compound & case & theory & remark & trap energy above the o-Hf$_{0.5}$Zr$_{0.5}$O$_2$ valence band maximum, 0/-1 transition [eV] & trap energy above the o-Hf$_{0.5}$Zr$_{0.5}$O$_2$ valence band maximum, -1/-2 transition [eV] \\
\hline
interstitial oxygen close to the interface of o-Hf$_{0.5}$Zr$_{0.5}$O$_2$(100) with amorphous SiO$_2$ & 0.2 Å into the orthorhombic Hf0.5Zr0.5O2 from interface 1, bonded to 1 Hf + 2 Zr at charge +1, bonded to 1 Hf + 2 Zr at charge -2 & HISS & one site in one model; a metastable level in HSE06; the defect moves or rebonds away from this site; the same calculation in HSE06 missed its lab check & 3.37 & 1.77 \\